Calculated properties

* La3N2 (P-3m1): r²SCAN+rVV10 L* value 57, color coordinate a* 15, CIELAB yellow-blue coordinate b* 3, chroma in the CIE L*a*b* colour space 15
* HfTiCSb (P63mc): r2SCAN R at λ = 450 nm 40 %, R at λ = 550 nm 54 %, R at λ = 633 nm 55 %, R at λ = 650 nm 54 %
* Rh3Nb (Pm-3m, no. 221): r2SCAN interband imaginary permittivity ε″ at 3 eV 41, interband imaginary permittivity ε″ at 5 eV 9.1
* N4H16HgBr6 (P4/mnc, no. 128): r²SCAN+rVV10 rate of change of the band gap with pressure -31.1 meV/GPa, computed derivative of the band gap with respect to ln V 0.55 eV, computed direct band gap deformation potential ∂Eg,dir/∂ln V 0.27 eV, hydrostatic bulk modulus 17.6 GPa